Measurements on GaAs (phase not stated) find a band gap of 1.4 eV (cesiated surface). HSE12s+SOC gives tetragonal gallium monoarsenide in P4$_2$/mnm a computed energy gap of 1.2 eV. HSE06 gives a (101)-oriented surface of tetragonal ZrBi in P4/nmm (13.4 Å slab) (remark: doubtful: it includes the strain energy of another functional's geometry) a surface formation energy of 1.1 J/m². HSE06 gives Ag on the Pd site (AgPd) (site 2 of 3) in orthorhombic Ba$_2$Pd$_4$As$_3$Bi in C222 (substitution level 1/12) a DOS near E$_F$ (about ±0.4 eV) of 0.411 states/eV per atom. HSE06 gives K substituting for Rb in RbCu2VS4 in Ama2 (1 in 4) a lattice parameter a of 7.515 angstrom, a b of 18.49 angstrom, a length of lattice vector c of 5.440 angstrom, an average bond length at the dopant site (19 nearest neighbors) of 3.924 angstrom and an atomic volume change ΔΩ/Ω$_0$ of -0.777 %. PBEsol gives Sn on the Al site (SnAl) (site 1 of 2) in orthorhombic ordered Ga$_{0.25}$Al$_{0.75}$P in Pmm2 (substitution level 1/12) (remark: doubtful) a ΔE$_{sub}$ of 2.0 eV. r2SCAN gives Zr on the Ca site (ZrCa) in tetragonal CaRuNiSi$_2$ in I$\bar{4}$m2 (substitution level 1/5) a lattice parameter a of 3.946 angstrom, a length of lattice vector c of 9.986 angstrom, an average bond length at the dopant site (16 nearest neighbors) of 3.101 angstrom and an atomic volume change ΔΩ/Ω$_0$ of -2.247 %. HISS predicts that orthorhombic ordered Sn$_{0.125}$Ge$_{0.125}$Si$_{0.75}$ in Amm2 has a computed largest energy gap near the Fermi level of 0.808 eV and a computed HOMO-LUMO energy gap ΔE$_{HL}$ of 0.808 eV. HSE06 gives a (100)-oriented slab of CaPd$_2$Sn (roughly 8 angstroms thick, using the ordered phase's crystallographic axes, outermost tin atoms replaced by lead) a DOS near E$_F$ (about ±0.2 eV) of 0.457 states/eV per atom. r2SCAN predicts that Ti on the Hf site (TiHf) (site 1 of 3) in monoclinic Hf$_5$C$_4$N in C2/m (substitution level 1/15) has a DOS near E$_F$ (about ±0.4 eV) of 0.150 states/eV per atom. r2SCAN predicts that Sb on the W site (SbW) (site 1 of 2) in orthorhombic NbW$_3$Se$_8$ in Imm2 (substitution level 1/6) (remark: doubtful: it includes the strain energy of another functional's geometry) has a ΔE$_{sub}$ of 3.5 eV. optB86b-vdW predicts that orthorhombic Y$_2$Cu$_3$Si in Pmm2 has a DOS near E$_F$ (about ±0.4 eV) of 0.614 states/eV per atom. r2SCAN gives monoclinic MgMnO$_2$ in C2/m a lattice parameter a of 5.238 angstrom, a b of 3.053 angstrom and a length of lattice vector c of 5.330 angstrom.